Calculated properties

With r2SCAN+rVV10, we obtain for a single Cr adatom at a close-packed step on vicinal Ir(100) a distance to the nearest Ir atom (at the step's foot) of 2.55 Å, a Bader charge (at the step's foot) of 0.95 e and a magnitude of its Hirshfeld spin moment (at the step's foot) of 3.50 μB.